Simulation summary

Q: What does PET-OMat-S (machine-learned potential) give for an Y atom occupying a Ti lattice site (Y_Ti) in alpha-Cr₂Ti (1 in 8)?
A: The ΔE_sub is 2.01 eV.

Q: What does vdW-DF2 give for a Pd atom occupying a Pt lattice site (Pd_Pt) (site 3 of 4) in tetragonal Zn₂Pt₉Hf (P4/mmm) (1 in 18)?
A: The ΔE_sub is 0.02 eV.

Task: estimate the r2SCAN+D3(BJ)+SOC result for a Cd atom occupying an Al lattice site (Cd_Al) (site 4 of 4) in orthorhombic ordered Ga₀.₁₂₅Al₀.₈₇₅As (Amm2) (1 in 21) (remark: doubtful: it includes the strain energy of another functional's geometry).
Answer: ΔE_sub 1.70 eV

Q: What does r2SCAN+rVV10 give for a Zn atom occupying a Co lattice site (Zn_Co) (next to 10 Co and 2 W) in tetragonal Co₈W (I4/mmm) (1 in 24)?
A: The ΔE_sub is 0.09 eV.

Q: What does MACE-MPA-0 (machine-learned potential) give for Sn substituting for As in UAs (Pm-3m) (1 in 16)?
A: The ΔE_sub is 1.91 eV.

Task: estimate the r2SCAN+rVV10 result for a Si atom occupying a Ga lattice site (Si_Ga) in cubic GaZnIr₂ (Fm3̄m) (1 in 8).
Answer: ΔE_sub -0.72 eV

Q: What does DFT (PBEsol) give for a Zn atom occupying a Pt lattice site (Zn_Pt) in L12 SnPt₃ (Pm3̄m) (1 in 24) (remark: doubtful)?
A: The ΔE_sub is 0.06 eV.

Task: estimate the rev-vdW-DF2 result for a Sn atom occupying an In lattice site (Sn_In) (next to 1 As and 5 Sb) in monoclinic In₇As₃Sb₄ (C2/m) (1 in 21) (remark: doubtful: it includes the strain energy of another functional's geometry).
Answer: ΔE_sub 0.03 eV

Q: What does hybrid DFT (HSE06) give for a Sc atom occupying a Ta lattice site (Sc_Ta) in tetragonal Ta₂TiHfGe₂ (I4mm) (1 in 10)?
A: The ΔE_sub is 0.54 eV.

Task: estimate the hybrid DFT (HSE06) result for a Ca atom occupying a Pt lattice site (Ca_Pt) in fluorite-type Sn₂Pt (1 in 8) (remark: doubtful).
Answer: ΔE_sub 3.12 eV

Task: estimate the DFT-LDA result for a Ta atom occupying a Zr lattice site (Ta_Zr) (site 1 of 2) in monoclinic Ru₂MoZr₃Si₃ (Cm) (1 in 9) (remark: doubtful: it includes the strain energy of another functional's geometry).
Answer: ΔE_sub 0.71 eV

Task: estimate the hybrid DFT (HSE06) result for Ga substituting for B in Mg2B (P-3m1) (1 in 18).
Answer: ΔE_sub 1.96 eV

Q: What does r2SCAN+rVV10 give for a Bi atom occupying a Pt lattice site (Bi_Pt) (next to 1 S, 2 Se and 3 Te) in monoclinic Pt₂S₂SeTe (Cm) (1 in 12)?
A: The ΔE_sub is 1.53 eV.

Q: What does r2SCAN+rVV10 give for Ti substituting for Zr in Zr2Br5Cl (Amm2) (1 in 8) (remark: doubtful: it includes the strain energy of another functional's geometry)?
A: The ΔE_sub is 0.36 eV.

Q: What does MS-B86bl give for a Ni atom occupying a Pd lattice site (Ni_Pd) (14-fold site) in tetragonal Pd₅YMgP₂ (P4/mmm) (1 in 20) (remark: doubtful: it includes the strain energy of another functional's geometry)?
A: The ΔE_sub is 0.98 eV.

Task: estimate the SevenNet-l3i5 (machine-learned potential) result for Ga substituting for Ge in Na2TiGeO5 (P4/nmm) (1 in 4).
Answer: ΔE_sub 1.25 eV